Calculated properties

compound & symmetry & system & theory & remark & result & lab value \\
\hline
Pd8SnPb3Ge4 & #8 & - & LDA & - & ΔEf -0.42 eV per atom & - \\
PtPdTe4(010) surface & #14 & 10.2 Å thick film & PBEsol & - & average nearest-neighbour interatomic distance 2.674 angstrom; film thickness (nucleus to nucleus) 8.370 angstrom; shortest interatomic distance d_min 2.648 angstrom & - \\
Hg2Al3InTe8 & #5 & - & PBEsol & - & ΔEf -0.32 eV per atom & - \\
IrCoCdSi(110) surface & #99 & 8.0 Å thick film & PBEsol & - & surface energy 1.84 J m⁻² & - \\
RbLaF4 & #166 & - & PET-MAD-S 1.6+D3(BJ) (machine-learned potential) & - & G_VRH 25.52 GPa; Young's modulus (Voigt–Reuss–Hill average) 65.13 GPa; second-order elastic constant C11 97.04 GPa; second-order elastic constant C12 42.80 GPa; second-order elastic constant C13 25.45 GPa; second-order elastic constant C33 67.81 GPa & - \\
HfSeTe & #156 & sheet, 1 ML & optB88-vdW & doubtful: it includes the strain energy of another functional's geometry & ΔEf -1.02 eV per atom & - \\
hcp nickel(0001) surface & - & 10.0 Å thick film & PBEsol & - & surface energy 2.21 J m⁻² & Ni (Fm-3m): mean surface energy = 1.9 J/m² (at high temperature, weighted wire creep) \\
Zn4S2SeTe & Pmm2 & under -3% of biaxial strain in the (010) plane ({100} on the underlying tetragonal axes) & PBEsol & - & a-axis lattice constant 3.861 angstrom; length of lattice vector b 4.079 angstrom; c-axis lattice parameter 10.79 angstrom & - \\